Calculated properties

EAM (force field) gives CoNi3Cu8 in Pm-3m, no. 221 (-1.2% biaxial strain in the (110) plane) an E_strained − E_unstrained of -2.563 meV atom⁻¹ and an average in-plane stress (σxx + σyy)/2 (tensile > 0) of 1.658 GPa. DFT-LDA predicts that Sb2Te3 (antimony(III) telluride) in R-3m, no. 166 (+2% biaxial strain in the (0001) plane) has an E_strained − E_unstrained of 5.553 meV atom⁻¹ and an average in-plane stress (σxx + σyy)/2 (tensile > 0) of 1.395 GPa. PET-OMat-S (machine-learned potential) predicts that hcp cobalt in P63/mmc, no. 194 (+1.2% biaxial strain in the (0001) plane) has an E_strained − E_unstrained of 3.472 meV atom⁻¹ and an average in-plane stress (σxx + σyy)/2 (tensile > 0) of 4.239 GPa. GFN1-xTB (tight binding) gives ZrNb7 in P2/m, no. 10 (-2.25% biaxial strain in the (100) plane) (remark: doubtful: the cell isn't fully relaxed) an E_strained − E_unstrained of 11.29 meV atom⁻¹ and an average in-plane stress (σxx + σyy)/2 (tensile > 0) of -3.223 GPa. Tersoff (force field) predicts that SC16 gallium arsenide (+1.5% biaxial strain in the (111) plane) has an E_strained − E_unstrained of -16.83 meV atom⁻¹ and an average in-plane stress (σxx + σyy)/2 (tensile > 0) of 2.534 GPa. PET-MAD-S 1.6 (machine-learned potential) gives PtNiSi2 in Pmn21, no. 31 (-2% biaxial strain in the (001) plane) an E_strained − E_unstrained of 8.173 meV atom⁻¹ and an average in-plane stress (σxx + σyy)/2 (tensile > 0) of -5.008 GPa. GGA-PBE gives Ca2TiSiO6 in Fm-3m (+2.4% uniaxial strain along [001]) an E_strained − E_unstrained of 4.489 meV atom⁻¹ and a uniaxial stress (tension positive) of 5.751 GPa. MACE-MPA-0 (machine-learned potential) predicts that MgCd3Zn4O8 in P3m1, no. 156 (+0.5% uniaxial strain along [0001]) has an E_strained − E_unstrained of 0.138 meV atom⁻¹ and a uniaxial stress (tension positive) of 0.635 GPa. r²SCAN gives rutile TiO2 in P42/mnm (-1% biaxial strain in the (001) plane) an E_strained − E_unstrained of 2.549 meV atom⁻¹ and an average in-plane stress (σxx + σyy)/2 (tensile > 0) of -3.985 GPa. r²SCAN gives Ca4SnPbO8 in P2/m, no. 10 (-2% biaxial strain in the (100) plane) an E_strained − E_unstrained of 9.466 meV atom⁻¹ and an average in-plane stress (σxx + σyy)/2 (tensile > 0) of -5.462 GPa. MACE-MPA-0 (machine-learned potential) gives Sn2SeTe in Cm, no. 8 (-1.5% uniaxial strain along [001]) an E_strained − E_unstrained of 0.698 meV atom⁻¹ and a uniaxial stress (tension positive) of -0.482 GPa. PET-OMAD-S (machine-learned potential) gives In3GaN4 in Pm, no. 6 (-1% biaxial strain in the (001) plane) an E_strained − E_unstrained of 2.178 meV atom⁻¹ and an average in-plane stress (σxx + σyy)/2 (tensile > 0) of -2.430 GPa. rigid-ion Morse (force field) gives Ba3SnTi2O9 in P4/mmm, no. 123 (-1.6% uniaxial strain along [001]) an E_strained − E_unstrained of 1.852 meV atom⁻¹ and a uniaxial stress (tension positive) of -2.849 GPa. MACE-MPA-0 (machine-learned potential) predicts that LiCrTiO4 (lithium chromium titanate) in Imma, no. 74 (+0.8% biaxial strain in the (010) plane) has an E_strained − E_unstrained of 0.837 meV atom⁻¹ and an average in-plane stress (σxx + σyy)/2 (tensile > 0) of 1.562 GPa. EAM (force field) predicts that CoNi3Al4 in R-3m, no. 166 (+3% biaxial strain in the (0001) plane, other dimensions held) has an E_strained − E_unstrained of 24.17 meV atom⁻¹ and an average in-plane stress (σxx + σyy)/2 (tensile > 0) of 10.61 GPa. GFN1-xTB (tight binding) gives SiSn in Fmmm (-2.4% biaxial strain in the (010) plane) (remark: doubtful: it relaxed to a cell whose proportions differ from the given one's by over 8%) an E_strained − E_unstrained of 8.914 meV atom⁻¹ and an average in-plane stress (σxx + σyy)/2 (tensile > 0) of -2.234 GPa. r²SCAN gives InF3 in Pm-3m (-3.6% biaxial strain in the (001) plane, other dimensions held) an E_strained − E_unstrained of 46.28 meV atom⁻¹ and an average in-plane stress (σxx + σyy)/2 (tensile > 0) of -12.06 GPa. GGA-PBEsol gives Sn2GeSiO8 in C2, no. 5 (+0.75% biaxial strain in the (100) plane) an E_strained − E_unstrained of -0.011 meV atom⁻¹ and an average in-plane stress (σxx + σyy)/2 (tensile > 0) of 0.225 GPa. PET-OMat-S+D3(BJ) (machine-learned potential) gives Sb6SeTe8 in Cm, no. 8 (+3.6% shear strain between [010] and [001]) an E_strained − E_unstrained of 4.178 meV atom⁻¹ and a σ_shear of 1.175 GPa. r²SCAN predicts that Ag3Cu4Al3 in P3m1, no. 156 (+3% biaxial strain in the (0001) plane) (remark: doubtful) has an E_strained − E_unstrained of 13.75 meV atom⁻¹. EAM (force field) gives TiAl2 in Cmmm, no. 65 (+2% uniaxial strain along [010]) an E_strained − E_unstrained of 2.256 meV atom⁻¹ and a uniaxial stress (tension positive) of 2.181 GPa. GGA-PBEsol predicts that GaAlN2 in P3m1, no. 156 (+0.5% biaxial strain in the (10-10) plane) has an E_strained − E_unstrained of 0.633 meV atom⁻¹ and an average in-plane stress (σxx + σyy)/2 (tensile > 0) of 1.948 GPa. GGA-PBEsol gives In6P5As in Pm, no. 6 (+3% biaxial strain in the (001) plane) an E_strained − E_unstrained of 18.10 meV atom⁻¹ and an average in-plane stress (σxx + σyy)/2 (tensile > 0) of 3.549 GPa. PET-OMat-S (machine-learned potential) predicts that Co5Pd in Amm2, no. 38 (+3% biaxial strain in the (001) plane) has an E_strained − E_unstrained of 20.37 meV atom⁻¹ and an average in-plane stress (σxx + σyy)/2 (tensile > 0) of 8.891 GPa.